| crystal | symmetry | functional | effective mass of electrons [mₑ] |
|---|---|---|---|
| YScGa₂O₆ | P3̄ | DFT-PBEsol | 0.40 |